Calculated properties

antifluorite Mg₂Si
functional: r2SCAN
bulk modulus: 58 GPa
experimental value: bulk modulus = 57 GPa

Cu₄O₃ (I4₁/amd)
functional: r2SCAN+U+rVV10
bulk modulus: 142 GPa